Computed values

With r2SCAN molecular dynamics, we obtain for a recoiling W atom in WSe2 (2H polytype, bonded to 6 Se, 150-atom cell at 0 K, at r2SCAN+rVV10's lattice, kicked about 3° off the line of one of its bonds, towards that neighbour, 3° from pointing at a bonded neighbour, 131° from the c axis, on a line that passes 0.1 Å from the Se atom 2.5 Å ahead, one trajectory after a recoil of 17.2 eV) a residual Se vacancy count of 1, a residual W vacancy count of 0.00, a final N_int + N_off-site + N_antisite of 1, a like-atom replacement count of 0.00 and a final displacement of the primary knock-on atom of 0.2 Å.